First-principles data

SnGe2Si2 in Cm; r²SCAN; mean interatomic distance between germanium and its 4 nearest neighbouring atoms 2.478 Å
Sn2S3Se in P3m1, No. 156; PBE+D3(BJ); length of lattice vector a 3.714 Å; lattice constant c 11.78 Å
diamond cubic Si in Fd-3m; GGA-PBEsol; length of lattice vector a 5.440 Å [lab value: a = 5.431 Å (diamond, 298 K)]
Sc2TaNbN4 in P-6m2, No. 187, (11-20) face, 4.6 Å slab; GGA-PBE; γ_surf 2.72 J/m²
BeGePAs in R3m, No. 160, (11-20) face, 7.6 Å slab; GGA-PBE; ionisation energy 5.11 eV
SiH in P-3m1, No. 164; PBEsol+D3; calculated band gap Eg 1.94 eV
Cd4S3Se in P3m1, No. 156, neutral S vacancy (site 1 of 3), 32-site supercell; GGA-PBE; mean radial displacement of the defect's first coordination shell (positive outward) -0.201 Å; largest atomic shift in the host crystal 0.765 Å
BeGeAs2 in R3m, No. 160, (11-20) face, 3.8 Å slab; PBE+D3(BJ); E_vac − E_CBM 4.40 eV
Cd2Hg2SeTe3 in R3m, No. 160; Stillinger-Weber (force field); volume 32.3 Å^3/atom
Mg3ZnS2O2 in Cmmm, No. 65; GGA-PBEsol; mean interatomic distance between sulfur and its 6 nearest neighbouring atoms 2.398 Å
Zr4Al2CN in P-3m1, No. 164, neutral C-on-N antisite, 32-site supercell; GGA-PBEsol; density of states within about 0.4 eV of the Fermi energy 0.375 states/eV per atom
Sr2TiMoO6 in I4/m, neutral O vacancy (site 1 of 2), 30-atom cell; GGA-PBEsol; density of states within about 0.4 eV of the Fermi energy 0.391 states/eV per atom